r²SCAN gives oxygen interstitial close to the amorphous Al$_{2}$O$_{3}$/amorphous InGa$_{3}$Zn$_{2}$O$_{8}$ interface (2.9 Å into the amorphous Al2O3 from interface 2, bonded to 4 Al at charge +2, bonded to 3 Al at charge -2) (remark: one site in one model; the same calculation in HSE06 missed its lab check) an effective electron correlation energy, U_eff, of the defect in charge state 0 of 1.37 eV and an effective electron correlation energy, U_eff, of the defect in charge state -1 of 0.14 eV.

DD-PBE0 gives N_O in amorphous In-Zn oxide (In:Zn = 1:3) (at an O site originally bonded to Zn at 1.95 Å, Zn at 2.00 Å, Zn at 2.03 Å, In at 2.05 Å) (remark: a learned potential made the glass; not checked against measurements, and a related check on crystals missed; a single hole may be bound too weakly; one site in one model) an effective correlation energy U_eff of -0.49 eV.